First-principles data

cubic BAs (space group F-43m), H_As, defect charge -1, spin moment 1 μB, off-site H configuration, n_def = 1×10²⁰ cm⁻³, scattering by free carriers excluded
functional: r²SCAN + T-matrix and Boltzmann transport
remark: this method missed its lab check on dopants that give free carriers; leaves out scattering by the defect's spin or reorientation
⟨τph-def⁻¹⟩ at 1.5 THz: 1.2 ns⁻¹
⟨τph-def⁻¹⟩ at 2 THz: 3.9 ns⁻¹
⟨τph-def⁻¹⟩ at 3 THz: 24 ns⁻¹
⟨τph-def⁻¹⟩ at 4 THz: 92 ns⁻¹
⟨τph-def⁻¹⟩ at 6 THz: 88 ns⁻¹
⟨τph-def⁻¹⟩ at 8 THz: 85 ns⁻¹

gas-phase reaction BCl2(NEt2) → BHCl2 + EtN=CHMe
functional: transition-state theory on ωB97M(2)//PBE0-D3(BJ)
remark: not checked against measurements
common logarithm of the unimolecular rate coefficient in the high-pressure limit (s⁻¹), 200 °C: -14.4
common logarithm of the unimolecular rate coefficient in the high-pressure limit (s⁻¹), 300 °C: -9.5
common logarithm of the unimolecular rate coefficient in the high-pressure limit (s⁻¹), 400 °C: -6.1

the reactant complex of the gas-phase reaction Al(CH3)3 + B(OH)(OSiH3)2 → Al(OB(OSiH3)2)(CH3)2 + CH4, singlet; second reactant: a molecular model of boron's hydroxyl; surface modeled: silica
functional: ωB97X-D3(BJ)
d(Al–C) for the bond broken by the reaction: 1.99 angstrom
Mayer bond order (MBO) of the Al–C bond cleaved during the reaction: 1.00
d(H–O) for the bond broken by the reaction: 0.97 angstrom
Mayer bond order (MBO) of the H–O bond cleaved during the reaction: 0.85
Al-O bond distance (bond that forms during the reaction): 3.38 angstrom
MBO(Al–O) for the bond formed during the reaction: 0.00

InGaZnO4 (space group P2/m), N_O, cation-ordered model, O sublattice site surrounded by 2 Ga + 2 Zn at 1.99 Å on average, spin moment 2 μB at charge +1 and 1 μB at charge 0, higher-energy local minimum at charge 0
functional: DD-r²SCAN
remark: one charge is never the lowest (negative U)
donor level (+1/0) above Ev: 1.37 eV
donor level (+1/0) below Ec: 2.72 eV

water-solvated [Cd(OH)2(H2O)4] complex, singlet octahedral complex
functional: B3LYP-D4/C-PCM with 12 explicit outer waters
Cd–O(H) bond length (avg.): 2.217 angstrom
mean bond length ⟨Cd–Ow⟩: 2.447 angstrom
average number of hydrogen bonds donated to outer-sphere water molecules: 9
average number of solute–outer water hydrogen bonds with the solute as acceptor: 5.5

amorphous In2O3, O atom (bonded to 3 In; 2.87 Å from the defect) at an O vacancy (charge 0; the missing O was bonded to 3 In; nearest metals In at 1.5 Å, In at 2.0 Å, In at 2.3 Å, In at 3.4 Å and In at 3.6 Å)
functional: LAK on r²SCAN geometries
remark: such values missed their lab check; a learned potential made the glass; it may ionize in a larger cell
nuclear quadrupole coupling constant C_Q of ¹⁷O: 4.90 MHz

gas-phase dissociation Ni(OH)(Me-amd)⁻ → Ni(OH) + Me-amd⁻, Me-amd: N,N'-dimethylacetamidinato
functional: ωB97M-V//ωB97X-D3(BJ)
remark: not checked against measurements; the double hybrid and the other functionals disagree
energy of dissociation at 0 K: 2.82 eV

[Ga(C2H4N4)(H2O)5]³⁺ complex in water, octahedral, singlet, ligand bound by 1 ring N, protonated at ring N; ligand, in any protonation state: 3-amino-1,2,4-triazole
functional: B3LYP-D4/C-PCM with no outer waters
max. harmonic vib. freq.: 3788 cm^-1